Crystal & Symmetry & System & Method & Remark & Result \\
\hline
ZrRu2Zn & P4/mmm & - & BEEF-vdW & - & density of states within about 0.2 eV of the Fermi level 1.154 states/eV per atom; mean Fermi velocity 2.948 10⁵ m/s; shear modulus (Hill average) 68.18 GPa; Young's modulus (Hill average) 180.7 GPa; elastic constant C11 259.0 GPa; elastic constant C12 110.8 GPa \\
Rb2CuBi & Cmcm & - & HSE06 hybrid DFT & - & formation energy -0.3 eV/atom \\
Mg4Co3PtSb4 & P-43m & - & DFT-LDA & doubtful: it includes the strain energy of another functional's geometry & formation energy -0.3 eV/atom \\
YCu2Si2 & I4/mmm & - & r2SCAN meta-GGA & - & volume 16 Å³/atom \\
SrRuIrO6 & P312 & - & optB88-vdW & - & density of states within about 0.2 eV of the Fermi level 0.507 states/eV per atom; spin polarisation near the Fermi level 40.59 %; largest spin moment on one atom 0.775 μB \\
CaAg2SiS3Se & P1 & - & r2SCAN meta-GGA & - & lowest optical phonon at the zone centre (negative if imaginary) 41.10 cm⁻¹ \\
Rb2H2Se & C2/c & in the Rb2H2Te lattice & DFT (PBEsol) & without LO-TO splitting & highest zone-center phonon frequency 4070 cm-1 \\
Al4SiGe3O14 & R-3m & - & DD-r²SCANH+SOC & - & calculated smallest direct gap 5.982 eV \\
CaMgAgY & F-43m & +2.4% uniaxial strain along [110] & r2SCAN meta-GGA & - & volume 27 Å³/atom \\
InGa2AlAs4 & Pmm2 & - & r²SCAN+D3(BJ)-ATM & - & volume 24 Å³/atom \\
MgHg3SeTe3 & R3m & biaxially strained by +1.6% in the (0001) plane & HISS & - & calculated smallest direct gap 0.519 eV; energy relative to the unstrained cell 4.309 meV/atom; mean in-plane stress, positive in tension 1.309 GPa \\
AgAl4 & R-3m & -2% uniaxial strain parallel to [11-20] & EAM (force field) & - & volume 17 Å³/atom \\